Computed values

Zr6Co2N in #12 | DFT (r2SCAN) | rigidity modulus 49 GPa | E 130 GPa
V2Sb in #139 | DFT (PBEsol) | rigidity modulus 40 GPa | E 108 GPa
Nb2C in P-3m1 | DFT (r2SCAN) | rigidity modulus 100 GPa | E 262 GPa
spinel MgRh2O4 in Fd-3m | r2SCAN+rVV10 | rigidity modulus 56 GPa | E 152 GPa
Tl3(CO3)F in #4 | r2SCAN+rVV10 | rigidity modulus 11 GPa | E 30 GPa
Ti3WMo2B4 in #38 | DFT (r2SCAN) | rigidity modulus 198 GPa | E 474 GPa
Pm2Eu in I4/mmm | DFT (r2SCAN) | rigidity modulus 16 GPa | E 39 GPa
BiInS2 in #11 | r2SCAN+rVV10 | rigidity modulus 16 GPa | E 43 GPa
ScAgGe in P-62m | DFT (r2SCAN) | rigidity modulus 60 GPa | E 150 GPa
Zr32IrTe31 in #8 | DFT (r2SCAN) | rigidity modulus 46 GPa | E 118 GPa
La3AlO6 in #36 | DFT (r2SCAN) | rigidity modulus 49 GPa | E 130 GPa
BaPb3Bi in R3m | DFT (r2SCAN) | rigidity modulus 10 GPa | E 26 GPa
Li7Ti11O24 in C2/m | DFT (r2SCAN) | rigidity modulus 70 GPa | E 178 GPa
Pd5Sn7 in #5 | DFT (r2SCAN) | rigidity modulus 35 GPa | E 92 GPa
OsSbTe in #14 | DFT (r2SCAN) | rigidity modulus 90 GPa | E 220 GPa
Hf4InN2 in #63 | DFT (r2SCAN) | rigidity modulus 95 GPa | E 242 GPa